[r2SCAN+rVV10] a-Si2N2O (1.7 NH2 nm⁻², 3.4 OH nm⁻², 3.4 NH nm⁻²), etch step (*NH)2(*O)Si(OH) + H2O(g) → (*NH)(*O)Si(OH)2 + *NH2 (H2O breaking the Si-N back bond), Si site, starting coordination 2 O (1.62, 1.66 Å) + 2 N (1.70, 1.73 Å), rupture of the 1.73 Å bond, lateral cell area 1.18 nm² (remark: not checked against measurements; its edge-sharing tetrahedra may be unusually reactive; one patch of a glass that a learned potential made; one site of one small amorphous model; the surface is metastable, as it has a lower form): reaction energy (from the separated reactants to the product) = -0.96 eV
[rev-vdW-DF2] Ti_4/CH3–Si(111) (one CH3 on each top-layer Si atom), lowest-energy isomer identified, without surface reaction (remark: the same calculation in r2SCAN+rVV10 missed its lab check; an atom lies within the surface; includes the cost of raising sunken adatoms to the surface; a much lower form may have been missed; rests on an intact structure that is metastable against reacting with the surface): binding energy per atom against isolated adatoms (positive if bound) = 0.21 eV, energy to detach one atom as an isolated adatom = 1.50 eV
[r2SCAN on r2SCAN+rVV10 geometries] m-ZrO2 (-101) slab in vacuum (P21/c, 8 cation layers), after replacement of 1 O with 1 NH per 35 Å² on each of the two surfaces (remark: not checked against measurements): surface energy (mean of both faces, relative to the crystal and free NH3 and H2O at 0 K) = 1.94 J/m², energy relative to the bulk monoclinic (P21/c) phase and free NH3 and H2O at 0 K = 536.4 meV per cation, energy change from the bare film (per O replaced by NH, taking up NH3 and giving off H2O, negative if favorable) = 1.055 eV
[rev-vdW-DF2] an adlayer of Cp on Co/Si-terminated CoSi2(110), 1.21 nm² cell: work function (0.8 per nm²) = 4.42 eV, mean Bader charge per adsorbate (0.8 per nm²) = -1.99 e, work function (1.6 per nm²) = 3.88 eV, mean Bader charge per adsorbate (1.6 per nm²) = -1.64 e, work function (2.5 per nm²) = 3.47 eV, mean Bader charge per adsorbate (2.5 per nm²) = -1.76 e
[ωB97M-V//r2SCAN+rVV10] amorphous Si3N4 with 4.3 NH2 and 4.3 NH per nm², bis(tert-butylimido)bis(dimethylamido)molybdenum adsorbed, 2.33 nm² cell (remark: not checked against measurements; one patch of a glass that a learned potential made; the slab has a lower form): molecular adsorption energy (negative if bound) = -1.21 eV
[PBEsol on r2SCAN geometries] Si0.5Ge0.5(100)-(2×1), with one Cl on each dimer atom, one impact of a neutral 25 eV Ar atom, incident along the normal, aimed at a point 0.1 Å from the highest atom, which is Cl, on a line that passes 0.10 Å from Cl 2.0 Å above the top and 0.75 Å from Ge at the top, slab at 0 K (remark: not checked against measurements; one trajectory, not a mean): lasting energy change (of the relaxed slab and whatever left it, at rest, over the untouched slab and the free projectile) = 4.96 eV
[HSE] monoclinic hafnium(IV) oxide, (F_O–F_i) defect complex, charge +1, spin 1/2, on the O site with 3 Hf at a mean 2.08 Å, about C1 symmetry, nucleus: O with 1 F at 2.13 Å, 3 Hf at 2.16 to 2.22 Å and 1 O at 2.22 Å, with the most spin (remark: a lower, rearranged state exists): isotropic ¹⁷O hyperfine coupling a = -66.5 MHz, axial ¹⁷O hyperfine coupling b (A∥ = a + 2b) = -114 MHz, quadrupole coupling eQVzz/h of ¹⁷O = -11.3 MHz, field-gradient asymmetry η = 0.20, net spin on the atom (in its Voronoi cell) = 0.707 electrons, net s spin on the atom (in its PAW sphere) = 0.013 electrons
[optB88-vdW//rev-vdW-DF2] the reaction MoOI3* → MoI3* + O* on Si-terminated tetragonal MoSi2(112) (remark: this method puts whole depositions too far uphill): reaction energy (each species adsorbed separately) = -0.80 eV
[LAK on r2SCAN geometries] amorphous In-Ga oxide (In:Ga = 3:1), In atom (bonded to 6 O; 3.57 Å from the defect) at interstitial H (charge -1; as H on metal; nearest metals In at 1.9 Å, In at 2.0 Å, Ga at 3.0 Å, In at 3.1 Å and In at 3.4 Å) (remark: such values missed their lab check, which had only other elements; a learned potential made the glass; usually not the lowest form at this charge; includes a lasting rearrangement of the glass): quadrupole coupling C_Q of ¹¹⁵In = -252 MHz
[transition-state theory on rev-vdW-DF2//r2SCAN+rVV10] bare TiN(100), bis(ethylcyclopentadienyl)ruthenium adsorbed on a full inhibitor layer of methanethiol (bound by MeSH → CH3S* + ½ H2; 6.2 per nm²), less one molecule per cell,, 1.78 nm² cell, gas at 10 Pa (remark: not checked against measurements; with estimated vibrations): log10 of the equilibrium fractional coverage by the intact molecule, ignoring reactions (250 °C) = -9.5
[PW6B95-D3(BJ)//ωB97X-D3(BJ)] the gas-phase protolysis Ir(acac)(CO)2 + HCOOH → Ir(HCOO)(CO)2 + Hacac, Hacac: acetylacetone (enol), acac: acetylacetonate (remark: the same calculation in ωB97M-V missed its lab check on transition metals' reaction enthalpies): reaction enthalpy at 298 K = 49.7 kJ/mol
[optB88-vdW//rev-vdW-DF2] NaCl-type rhodium monohydride (remark: not checked against measurements): harmonic free energy of formation at 200 °C (from solid Rh and H2 gas at 1 bar) = 0.192 eV/atom, harmonic free energy of formation at 300 °C (from solid Rh and H2 gas at 1 bar) = 0.215 eV/atom, harmonic free energy of formation at 400 °C (from solid Rh and H2 gas at 1 bar) = 0.237 eV/atom
[r2SCAN ΔSCF on r2SCAN+rVV10 geometries] bare amorphous InGaZnO4, O atom (in ClMoO2; bonded to Mo, and to Ga of the surface) of reacted MoO2Cl2 (split into ClMoO2 (on Ga and O) and Cl (on Zn)), coverage 0.86 per nm² (remark: not checked against measurements; one small patch, and a learned potential made the glass; other products may be lower): core-level O 1s binding-energy shift (relative to O bonded to Mo in gaseous MoO2Cl2) = -0.34 eV, initial-state part of the O 1s shift (relative to O bonded to Mo in gaseous MoO2Cl2) = 0.83 eV, final-state (screening) part of the O 1s shift (relative to O bonded to Mo in gaseous MoO2Cl2) = -1.17 eV
[r2SCAN on PBEsol geometries] Ru (P63/mmc), randomly placed interstitial O atoms, 6.2 per 100 lattice sites: density of states at the Fermi level = 0.76 states/(eV atom)
[r2SCAN+rVV10//rev-vdW-DF2] dissociation of adsorbed SiHN(CH3)2 into adsorbed SiN(CH3)2 and H on the Co/Si-terminated CoSi(100) surface (remark: the same calculation in rev-vdW-DF2 missed its lab check; the slab's lower magnetic state isn't used; the top lies below the separated reactants or products): activation barrier from the adsorbed reactant = 0.41 eV
[a collision-limit estimate on ωB97M(2)//PBE0-D3(BJ)] the gas-phase reaction Cu(dmae) → Cu + dmae, dmae: 2-dimethylaminoethoxo (remark: not checked against measurements): log10 of an upper bound on the high-pressure rate constant in s⁻¹ (200 °C) = -18.4, log10 of an upper bound on the high-pressure rate constant in s⁻¹ (300 °C) = -12.2, log10 of an upper bound on the high-pressure rate constant in s⁻¹ (400 °C) = -7.8
[r2SCAN+rVV10] polar orthorhombic (Pca21) HfO2 with Al on 12.5% of the cation sites and Ta on 12.5% of the cation sites, stress-free, one quasi-random Hf24Al4Ta4O64 cell (remark: not checked against measurements; uncertain, as one strain is very soft): Hill bulk modulus = 133 GPa, Hill shear modulus = 83 GPa
[optB88-vdW//r2SCAN+rVV10] amorphous Al2O3 surface bearing 7.2 OH groups per nm², inhibitor layer of 1,2,4-triazole (bound by triazole + OH* → C2H2N3* + H2O), cell footprint 1.11 nm² (remark: r2SCAN+rVV10 missed its lab check on layers' densities and losses; another form might fill its gaps; one patch of a glass that a learned potential made; sensitive to the site; some protons have moved; the slab has a lower form): reaction energy per added molecule (from 1.8 to 2.7 per nm²) = -0.42 eV, reaction energy per added molecule (from 2.7 to 3.6 per nm²) = 0.06 eV
[r2SCAN-D4//ωB97X-D3(BJ)] gas-phase ion-pair dissociation e⁻ + BOBr → BBr⁺ + O⁻ + e⁻ (remark: not checked against measurements): thermochemical threshold energy at 0 K = 16.29 eV
[r2SCAN-D4//ωB97X-D3(BJ)] the gas-phase dissociative ionization e⁻ + PH(NMe2) → PH⁺ + NMe2 + 2 e⁻ (remark: not checked against measurements): thermochemical threshold energy at 0 K = 13.13 eV
[CCSD(T)//ωB97X-D3(BJ)] dissociative attachment of a free electron to MgBr(OH) (gas phase, products Mg(OH)⁻ and Br) (remark: not checked against measurements): thermochemical threshold energy at 0 K = 3.02 eV
[B2GP-PLYP-D3(BJ)//ωB97X-D3(BJ)] gas-phase reaction e + NbS → S⁺ + Nb + 2e (remark: not checked against measurements): thermochemical threshold energy at 0 K = 15.83 eV
[DD-r2SCAN] 4H-carborundum (P6_3mc), silicon-vacancy-assisted migration of silicon-site nitrogen, path: the lowest for long-range travel within one plane, charge -2 (remark: the supercell may bias an open shell's anisotropy; not checked against measurements): slope of the migration barrier with tensile biaxial strain in the (001) plane = 34 meV/%, slope of the migration barrier with tensile strain under uniaxial stress along [100] (minimum over orientations) = -87 meV/%, slope of the migration barrier with tensile strain under uniaxial stress along [100] (maximum over orientations) = 141 meV/%
[r2SCAN+rVV10] W_4 cluster on α-cristobalite SiO2(101) with 4.9 Si-CH3 groups per nm², lowest-energy isomer identified, without surface reaction (remark: this method missed its lab check): energy per atom relative to the bulk metal = 4.69 eV, binding energy per atom against free atoms (positive if bound) = 3.66 eV, energy to split into adsorbed clusters of 2 and 2 atoms = 5.66 eV